compound, case, method, remark, energy relative to AcBbA BaAcB stacking [meV per unit cell], d_int (distance between the layers' facing atomic planes) [Å], frequency of the shearing vibration between rigid layers [cm^-1], wavenumber of the rigid-layer breathing mode [cm^-1]
a bilayer of α-In2Se3-type In2Te3 (fourfold side down) on α-In2Se3-type In2Te3 (fourfold side up) in AcBbA CbBaC stacking, "sites lettered from the bottom, anions in capitals", DFT (LDA), not checked against measurements, -18.44, 2.971, 14.6, 19.0